Simulation summary

Crystal; Case; Method; Remark; Result
bare Si(100) p(2×2) surface with tilted dimers; "surface Si atom (bonded to 3 Si, and to Ga of the adsorbate; 0.2 Å below the adsorbate-free surface's top heavy atom) beside intact adsorbed GaEt3, adsorbed at an areal density of 0.85/nm²"; HSE06 ΔSCF on r²SCAN+rVV10 geometries; "its lab check passed, but had no case like this; at best metastable, as a reacted form is lower"; "BE(Si 2p3/2) relative to E_vac of the surface prior to adsorption (single-line experimental calibration) 103.93 eV; Si 2p3/2 binding energy shift relative to the substrate peak -0.36 eV"
dehydrated a-SiO2 (strained, exposed Si sites, 1.4 free OH nm⁻²); "surface Si atom (bonded to 3 O, and to Cl of the adsorbate; 1.2 Å below the adsorbate-free surface's top heavy atom) beside reacted AlCl3 (split into AlCl2 (on O) and Cl (on Si)), adsorbed at an areal density of 0.69/nm²"; r²SCAN ΔSCF on r²SCAN+rVV10 geometries; "its lab check passed, but had no case like this; one small patch, and a learned potential made the glass; the surface is metastable, as it has a lower form; other products may be lower"; "BE(Si 2p3/2) relative to E_vac of the surface prior to adsorption (single-line experimental calibration) 109.06 eV; Si 2p3/2 binding energy shift relative to the substrate peak 0.25 eV; Si 2p3/2 core-level shift excluding final-state screening, relative to the same line of the substrate 0.39 eV; relaxation contribution to the Si 2p3/2 chemical shift with respect to the substrate peak -0.14 eV"